DFT results

gas-phase reaction TeH(nPr) → TeH + nPr by PBE0-D3(BJ) => Te-C distance to the leaving ligand in the reactant 2.157 Å, total Wiberg-Mayer bond order to the leaving ligand 0.98, relaxed force constant of the bond that breaks 199 N/m, Bader charge on the leaving ligand in the reactant -0.16 e, electronic dissociation energy to unrelaxed fragments 277 kJ/mol